Calculated properties

Within GFN1-xTB (tight binding), Ag7Sn (Fm-3m) (+1.5% equibiaxial strain in (111), other strain components zero) is found to have a strain-induced change in total energy of 7.092 meV/atom and a mean in-plane stress (negative in compression) of 3.978 GPa.